First-principles data

[r2SCAN] monoclinic CdF4Tl2 (C2/m): E_compound − E_competing phases = 29 meV atom⁻¹
[r2SCAN+rVV10] clausthalite (PbSe): E_compound − E_competing phases = -357 meV atom⁻¹
[PBE] Heusler Co2MnSi: E_compound − E_competing phases = -64 meV atom⁻¹, E_coh = 5.06 eV atom⁻¹, N(EF) = 0.32 per eV per atom
[PBE] trigonal As3K3Sb4 (P-3): E_compound − E_competing phases = 29 meV atom⁻¹